NdTbCo₂O₆ (Pmc2₁, No. 26) by r²SCAN (remark: 4f levels left out) → theoretical Eg sampled on the k-grid (possibly larger than the full-zone gap, set to 0 when less than 0.1 eV) 0.00 eV
CrNiSiO₅ (C2/c, No. 15) by PBE+U → theoretical Eg sampled on the k-grid (possibly larger than the full-zone gap, set to 0 when less than 0.1 eV) 0.58 eV
Cs2KMn2F9 (P63/mmc) by PBE+U → theoretical Eg sampled on the k-grid (possibly larger than the full-zone gap, set to 0 when less than 0.1 eV) 0.12 eV
Ti₄FePb₂ (I4/mcm, No. 140) by GGA-PBE → theoretical Eg sampled on the k-grid (possibly larger than the full-zone gap, set to 0 when less than 0.1 eV) 0.00 eV
Nd₂MnGe₂P (Pnnm, No. 58) by GGA-PBE (remark: 4f levels left out) → theoretical Eg sampled on the k-grid (possibly larger than the full-zone gap, set to 0 when less than 0.1 eV) 0.00 eV
V₂Bi₂Ga₂O₉ (Pbam, No. 55) by r²SCAN → theoretical Eg sampled on the k-grid (possibly larger than the full-zone gap, set to 0 when less than 0.1 eV) 0.79 eV
LiVMo₂O₈ (C2/c, No. 15) by r²SCAN → theoretical Eg sampled on the k-grid (possibly larger than the full-zone gap, set to 0 when less than 0.1 eV) 0.57 eV
Li4VReO6 (C2/c) by PBE+U → theoretical Eg sampled on the k-grid (possibly larger than the full-zone gap, set to 0 when less than 0.1 eV) 0.00 eV
K3Mn2FeF9 (P63/mmc) by PBE+U → theoretical Eg sampled on the k-grid (possibly larger than the full-zone gap, set to 0 when less than 0.1 eV) 3.14 eV
NaCrV₂O₇ (P2/c, No. 13) by PBE+U → theoretical Eg sampled on the k-grid (possibly larger than the full-zone gap, set to 0 when less than 0.1 eV) 2.13 eV
K₄Na₂Mn₂O₇ (P2₁/c, No. 14) by r²SCAN → theoretical Eg sampled on the k-grid (possibly larger than the full-zone gap, set to 0 when less than 0.1 eV) 1.20 eV
Co₂VP₂O₉ (I4cm, No. 108) by PBE+U → theoretical Eg sampled on the k-grid (possibly larger than the full-zone gap, set to 0 when less than 0.1 eV) 2.54 eV
Rb2Co4Zn2O7 (P42/mnm) by PBE+U → theoretical Eg sampled on the k-grid (possibly larger than the full-zone gap, set to 0 when less than 0.1 eV) 1.36 eV
Y₆Mn₇Al₁₆ (I4/mmm, No. 139) by GGA-PBE → theoretical Eg sampled on the k-grid (possibly larger than the full-zone gap, set to 0 when less than 0.1 eV) 0.00 eV
Ba₂FeAl₆O₁₂ (R3̄, No. 148) by PBE+U → theoretical Eg sampled on the k-grid (possibly larger than the full-zone gap, set to 0 when less than 0.1 eV) 1.17 eV
FeCoCr₄O₈ (Imm2, No. 44) by r²SCAN → theoretical Eg sampled on the k-grid (possibly larger than the full-zone gap, set to 0 when less than 0.1 eV) 0.00 eV
Ba2Ca2GdGe9 (R3m) by PBE+U → theoretical Eg sampled on the k-grid (possibly larger than the full-zone gap, set to 0 when less than 0.1 eV) 0.00 eV
KSr₄Co₁₀As₁₀ (I4/m, No. 87) by GGA-PBE → theoretical Eg sampled on the k-grid (possibly larger than the full-zone gap, set to 0 when less than 0.1 eV) 0.00 eV
KBa₂V₂O₇ (I4mm, No. 107) by r²SCAN → theoretical Eg sampled on the k-grid (possibly larger than the full-zone gap, set to 0 when less than 0.1 eV) 0.00 eV
Co₂₂CdB₆ (Fm3̄m, No. 225) by GGA-PBE → theoretical Eg sampled on the k-grid (possibly larger than the full-zone gap, set to 0 when less than 0.1 eV) 0.00 eV
Li₂Gd₃Au₇Sn₂ (Pnnm, No. 58) by PBE+U → theoretical Eg sampled on the k-grid (possibly larger than the full-zone gap, set to 0 when less than 0.1 eV) 0.00 eV
KCr₂Ir₂O₈ (C2/m, No. 12) by PBE+U → theoretical Eg sampled on the k-grid (possibly larger than the full-zone gap, set to 0 when less than 0.1 eV) 0.00 eV
Sr₂NiAl₃O₈ (P2₁, No. 4) by r²SCAN → theoretical Eg sampled on the k-grid (possibly larger than the full-zone gap, set to 0 when less than 0.1 eV) 1.67 eV
NaLi₂V₆O₁₂ (P3̄, No. 147) by PBE+U → theoretical Eg sampled on the k-grid (possibly larger than the full-zone gap, set to 0 when less than 0.1 eV) 0.00 eV
GdLaP₁₀ (P2₁/m, No. 11) by PBE+U → theoretical Eg sampled on the k-grid (possibly larger than the full-zone gap, set to 0 when less than 0.1 eV) 0.11 eV
AgMnTi₂F₁₁ (C2/m, No. 12) by PBE+U → theoretical Eg sampled on the k-grid (possibly larger than the full-zone gap, set to 0 when less than 0.1 eV) 1.58 eV
VMn3P4O16 (Pm) by r²SCAN → theoretical Eg sampled on the k-grid (possibly larger than the full-zone gap, set to 0 when less than 0.1 eV) 0.00 eV
Eu₂SnBi₃ (P6₃/mmc, No. 194) by PBE+U → theoretical Eg sampled on the k-grid (possibly larger than the full-zone gap, set to 0 when less than 0.1 eV) 0.00 eV
Sr₃Ni₂As₄ (C2/c, No. 15) by GGA-PBE → theoretical Eg sampled on the k-grid (possibly larger than the full-zone gap, set to 0 when less than 0.1 eV) 0.00 eV
BaCd₂Cr₆O₁₂ (P6̄, No. 174) by r²SCAN → theoretical Eg sampled on the k-grid (possibly larger than the full-zone gap, set to 0 when less than 0.1 eV) 1.25 eV
HoCr₂BP (Cmcm, No. 63) by GGA-PBE (remark: 4f levels left out) → theoretical Eg sampled on the k-grid (possibly larger than the full-zone gap, set to 0 when less than 0.1 eV) 0.00 eV
Ca₂Fe₂O₅ (Cc, No. 9) by PBE+U → theoretical Eg sampled on the k-grid (possibly larger than the full-zone gap, set to 0 when less than 0.1 eV) 2.28 eV